| crystal | space group | theory | enthalpy of formation [eV/atom] |
|---|---|---|---|
| TaNbV2O10 | No. 6 | PBE | -2.46 |